First-principles data

rock-salt CV in Fm-3m, No. 225 was studied in PBEsol, where its volumetric mass density equals 5.997 g/cm³, its avg. NN distance rNN equals 2.058 Å, its cell parameter a equals 4.116 Å and its average nearest-neighbor distance at the 6-coordinate V site equals 2.058 Å. When it is measured, the density is 5.8 g/cm³ (given as specific gravity) and a = 4.169 Å (NaCl type, stoichiometric composition).
Cl6KLiNb in F-43m, No. 216 was studied in PBEsol, where its volumetric mass density equals 2.611 g/cm³, its avg. NN distance rNN equals 2.615 Å, its cell parameter a equals 9.635 Å and its average nearest-neighbor distance at the 6-coordinate Nb site equals 2.389 Å.
Co2MnNi2Ru5 in P4/mmm, No. 123 was studied in PBEsol, where its volumetric mass density equals 10.90 g/cm³, its avg. NN distance rNN equals 2.493 Å, its cell parameter a equals 2.954 Å, its lattice parameter c equals 13.89 Å and its average nearest-neighbor distance at the 14-coordinate Ru site equals 2.674 Å.
Within PBEsol, GaP (biaxial ε∥ = -1%, (110) plane) is found to have a volumetric mass density of 4.226 g/cm³, an avg. NN distance rNN of 2.337 Å, a smallest first-neighbour distance of gallium of 2.337 Å, a longest Ga bond length in the first coordination shell of 2.348 Å and an out-of-plane strain ε⊥ for the (110) orientation of 0.573 %. In experiments on unstrained GaP (F-43m), the density is 4.129 g/cm³ (300 K).
Within PBEsol, YTaO4 in Pmn21 is found to have a volumetric mass density of 4.258 g/cm³, an avg. NN distance rNN of 1.938 Å, a cell parameter a of 3.985 Å, a b-axis length of 6.556 Å, a lattice parameter c of 9.967 Å and an average nearest-neighbor distance at the 5-coordinate Y site of 2.185 Å. As measured, YTaO4 (phase not stated) has a density of 7.5 g/cm³ (Nb-activated phosphor).
Within LDA, alpha-NaAlO2 in R-3m is found to have a volumetric mass density of 3.714 g/cm³, an avg. NN distance rNN of 2.018 Å, a cell parameter a of 2.848 Å, a lattice parameter c of 15.65 Å and an average nearest-neighbor distance at the 6-coordinate Na site of 2.302 Å. Experimentally, it has a density of 3.61 g/cm³ (α-NaFeO2 type, high-pressure form, synthesised at 110 kbar and 900 C) and a = 2.868, c = 15.88 Å (α-NaFeO2 type).
HfO6Pb2Ti in P4mm, No. 99 was studied in PBEsol, where its volumetric mass density equals 9.169 g/cm³, its avg. NN distance rNN equals 2.042 Å, its cell parameter a equals 5.633 Å, its lattice parameter c equals 4.206 Å and its d_min(Pb–any atom) equals 2.530 Å.
Within PBEsol, Al2InN4Sc in Pm, No. 6 is found to have a volumetric mass density of 4.481 g/cm³, an avg. NN distance rNN of 1.947 Å, a cell parameter a of 5.242 Å, a b-axis length of 3.295 Å, a lattice parameter c of 5.787 Å and a lattice parameter β (conventional cell) of 90.18 degrees.
MoS6Ta3 in R3, No. 146 was studied in PBEsol, where its volumetric mass density equals 8.047 g/cm³, its avg. NN distance rNN equals 2.423 Å, its cell parameter a equals 5.691 Å, its lattice parameter c equals 18.35 Å and its average nearest-neighbor distance at the 4-coordinate S site equals 2.447 Å.
Within PBE, CaO24Sn8Sr7 in Pm-3m, No. 221 is found to have a volumetric mass density of 5.958 g/cm³, an avg. NN distance rNN of 2.222 Å, a cell parameter a of 8.212 Å and an average nearest-neighbor distance at the 6-coordinate Sn site of 2.053 Å.
Within PBEsol, Cu4Fe3In in Pmmm, No. 47 is found to have a volumetric mass density of 9.006 g/cm³, an avg. NN distance rNN of 2.505 Å, a cell parameter a of 3.655 Å, a b-axis length of 3.765 Å, a lattice parameter c of 7.189 Å and a mean first-shell distance ⟨R⟩ for the Cu site of 2.701 Å.
N7Sc4Y3 in R-3m, No. 166 (R-3m-ordered, unlike-pair fraction 14%) was studied in r2SCAN, where its volumetric mass density equals 5.059 g/cm³, its avg. NN distance rNN equals 2.331 Å, its cell parameter a equals 3.306 Å and its lattice parameter c equals 56.66 Å.
Within rev-vdW-DF2, MgGeO2 in P4/nmm is found to have a volumetric mass density of 3.469 g/cm³, an avg. NN distance rNN of 2.053 Å, a cell parameter a of 3.882 Å, a lattice parameter c of 8.192 Å and an average nearest-neighbor distance at the 4-coordinate Ge site of 2.155 Å.
B20 MnSi in P213 was studied in PBE, where its volumetric mass density equals 5.983 g/cm³, its avg. NN distance rNN equals 2.279 Å, its cell parameter a equals 4.517 Å and its average nearest-neighbor distance at the 7-coordinate Mn site equals 2.425 Å. In the lab, it shows a density of 5.9 g/cm³ (288 K) and a = 4.548 Å (B20 (FeSi type)).
Within r2SCAN+rVV10, AlGaNP in R3m, No. 160 is found to have a volumetric mass density of 3.817 g/cm³, an avg. NN distance rNN of 2.029 Å, a cell parameter a of 3.508 Å, a lattice parameter c of 17.35 Å and a mean first-shell distance ⟨R⟩ for the P site of 2.258 Å.
ordered Sn0.5Ge0.5O2 in I41/a, No. 88 was studied in PBE, where its volumetric mass density equals 6.533 g/cm³, its avg. NN distance rNN equals 1.853 Å, its cell parameter a equals 4.866 Å, its lattice parameter c equals 10.96 Å and its average nearest-neighbor distance at the 8-coordinate Sn site equals 2.234 Å.